Simulation summary

Calculations on Zr3SSe3Te2 [P3m1] with HSE06+D3(BJ) yield a calculated VBM–CBM gap of 0.00 eV.
With r²SCAN, we obtain for ZnHgCd2Te4 [No. 160] an E_form of -0.46 eV atom⁻¹.
Calculations on SnMn3Sc2 [No. 12] with GGA-PBEsol yield an average volume per atom of 15.3 Å^3/atom.
With r2SCAN+SOC, we obtain for Al2In3Hf3 [No. 189] an E_form of -0.27 eV atom⁻¹.
Calculations on AlNaSi [No. 187] with GGA-PBEsol yield an E_form of 0.05 eV atom⁻¹.
Calculations on BeCsAs [No. 12] with PET-MAD-S 1.6 (machine-learned potential) (remark: without LO-TO splitting) yield a top zone-centre optical mode of 627 1/cm.
Calculations on GaCo3Sc2 [No. 166] (+1% uniaxial deformation along [1-100]) with PET-OMat-S (machine-learned potential) yield a lowest zone-centre optic mode frequency (negative when imaginary) of 95.93 1/cm.
Calculations on BiGaBa [No. 156] with HSE yield a calculated VBM–CBM gap of 0.43 eV.
With LDA, we obtain for BiRb3F6 [No. 146] an E_form of -2.80 eV atom⁻¹.
With HSE06+D3, we obtain for Sr4Cl3FAt4 [No. 121] an average volume per atom of 31.7 Å^3/atom.
With HSE, we obtain for Li2NaInCl6 [R3] (on the lattice of Li2AgInCl6) a calculated minimum vertical band gap of 5.167 eV.
With HSE, we obtain for Pb2ZnCdSb4 [No. 82] an average DOS within approximately ±0.2 eV of the Fermi level of 0.033 states/eV per atom.